Calculations on a van der Waals heterostructure of monolayer GaSe on polar monolayer In2Te3 (α-In2Se3 structure) (2×2 on √3×√3 cells, rotated by 30°, the polar layer strained to fit, the polar layer's dipole away from GaSe, which lies on its sixfold side) with rev-vdW-DF2 with spin-orbit coupling (remark: not checked against measurements) yield an E_CBM(GaSe) − E_CBM(polar layer) of 1.076 eV and a vacuum-aligned CBM of GaSe (vacuum reference below the polar layer) of -3.109 eV.
Calculations on a van der Waals heterostructure of monolayer PtSe2 on polar monolayer Al2Se3 (α-In2Se3 structure) (1×1 on 1×1 cells, the polar layer strained to fit, the polar layer's dipole towards PtSe2, which lies on its fourfold side) with r²SCAN+rVV10 (remark: not checked against measurements) yield an E_CBM(PtSe2) − E_CBM(polar layer) of -1.376 eV and a vacuum-aligned CBM of PtSe2 (vacuum reference below the polar layer) of -6.177 eV.
With r²SCAN+rVV10, we obtain for monolayer PtS2 on a polar monolayer of α-In2Se3-type Al2Te3 (2×2 on √3×√3 cells, rotated by 30°, the polar layer strained to fit, the polar layer's dipole towards PtS2, which lies on its fourfold side) (remark: not checked against measurements; rough, as the gap is nearly or fully closed) an E_CBM(PtS2) − E_CBM(polar layer) of -1.170 eV and a vacuum-aligned CBM of PtS2 (vacuum reference below the polar layer) of -5.809 eV.
With r²SCAN+rVV10, we obtain for a GaS monolayer on a polar single-layer CuGaP2Se6 substrate (√3×√3 on 1×1 cells, rotated by 30°, the polar layer strained to fit, the polar layer's dipole away from GaS, which lies on its side without the Cu) (remark: not checked against measurements) an E_CBM(GaS) − E_CBM(polar layer) of 0.724 eV and a vacuum-aligned CBM of GaS (vacuum reference below the polar layer) of -3.324 eV.